Simulation summary

Na3BS3 (C2/c) by r²SCAN => elastic modulus c11 41.8 GPa, elastic modulus c12 11.4 GPa, elastic modulus c13 12.7 GPa, elastic modulus c22 44.5 GPa, elastic modulus c23 9.2 GPa, elastic modulus c33 55.1 GPa
Sr3Zn4Al4 (I-43m) by r²SCAN => wavelength of the reflectance dip 450 nm, reflectance at the dip minimum 54 %
BaNi2In8O15 (Cmc21) by r²SCAN+U => distance between the nearest nickel and oxygen atoms 2.07 Å, distance between the nearest indium and oxygen atoms 2.09 Å, distance between the nearest barium and oxygen atoms 2.78 Å
RbAg2VCl8 (P-1) by r²SCAN+rVV10 => EFG Vzz (Rb) -2.21 ×10²¹ V/m², η of the EFG at Rb 0.97, absolute value of the nuclear quadrupole coupling constant of rubidium 7.14 MHz, Rb NQR frequency ν_NQR (highest line) 4.09 MHz, EFG Vzz (Ag) -2.65 ×10²¹ V/m², η of the EFG at Ag 0.95